Compound	Symmetry	System	Functional	Result
MgZn5O6	C2/m	-	HSE06	theoretical smallest direct gap 3.122 eV
Sn3SiGe2N8	Cm	-	GLLB-SC	hole mass (harmonic mean over directions) 0.824 m_e
Ta2Se	P4/nmm	point defect Rh_Ta (14-fold site), 1 of 16 replaced	rVV10	density of states within about 0.4 eV of the Fermi level 0.647 states/eV per atom
ZrS2Br2	P-1	atomically thin sheet, 2L	rev-vdW-DF2	theoretical band gap 1.5 eV
TaW3S3Se5	P3m1	neutral W vacancy (next to 3 S and 3 Se), 36-atom cell, from the pure elements	rev-vdW-DF2	defect formation energy 5.0 eV
NaLi3O4	Cm	-	PBEsol+D3	energy of formation -1.3 eV per atom
NbMoSe4	-	neutral point defect V_Mo in a sheet, supercell size: 36 atoms	rMS-RPBEl	density of states within about 0.4 eV of the Fermi level 0.508 states/eV per atom
GeSb2Se2Te2	R-3m	-	PBEsol	energy of formation -0.1 eV per atom